Computed values

| compound | space group | system | theory | remark | result |
|---|---|---|---|---|---|
| Ca2MgSbBi (0 1 0) | Cmc2_1 | 8.7 Å thick film | HSE06 | - | VBM depth below vacuum 3.49 eV |
| IrRh3Co4Al8 | P4/mmm | - | MACE-MPA-0 (machine-learned potential) | - | E_form -0.81 eV atom⁻¹ |
| Ti6N | P-31m | - | PET-OMat-S (machine-learned potential) | - | second-order elastic constant C44 69.25 GPa; maximum zone-centre vibrational frequency of the computational cell 543.5 1/cm; Hill-averaged Poisson ratio 0.274; longitudinal wave velocity of the polycrystalline aggregate 6.783 km/s; transverse sound velocity vt of the polycrystalline aggregate 3.787 km/s; Debye temperature from elastic constants 503.6 K |
| Li2PdI6 | P-31m | - | r²SCAN+D3(BJ) | - | directional harmonic mean hole mass ⟨1/mh*⟩⁻¹ 0.639 m_e |
| ordered LiBa0.5Ca0.5P | P-3m1 | - | HSE06 | - | electron effective mass m* 0.47 m_e |
| Ir2Al3 | P-3m1 | - | SCAN+rVV10 | - | average DOS within approximately ±0.4 eV of the Fermi level 0.476 states/eV per atom |
| ordered Mg0.4Cd0.6S0.6Se0.4 (1 0 0) | Imm2 | 6.2 Å thick film | SG4 | doubtful: it includes the strain energy of another functional's geometry | surface formation energy 0.45 J m-2 |
| Sr3AuSn3 | P-1 | neutral vacancy on the tin sublattice (V_Sn) (next to 1 Au and 1 Sn), 28-atom host supercell | r2SCAN | - | maximum host-atom displacement Δr_max 0.208 Å |